First-principles data

Calculations on an In atom (neighbours O at 2.06, 2.09, 2.10, 2.12 and 2.18 Å; nearest metal In at 3.19 Å; 2.17 Å from the defect) at an O vacancy with one H 2.9 Å away (charge 0; as H on metal; the missing O was bonded to 2 In, 1 Ga and 1 Zn; the metals nearest to the vacant site are Ga at 1.6 Å, In at 2.2 Å, In at 2.3 Å, Zn at 2.4 Å and Ga at 3.2 Å) in amorphous In-Ga-Zn oxide (In:Ga:Zn = 3:1:1) with r2SCAN (remark: a learned potential made the glass; the structure isn't a minimum in HSE06; it may ionize in a larger cell; this form is never the stable one in HSE06) yield a Ns↑ − Ns↓ in the atom's PAW sphere of 0.002 electrons, a spin-up minus spin-down p occupancy of the atom's PAW sphere of 0.001 electrons and a d-projected spin population within the atomic PAW sphere of 0.004 electrons.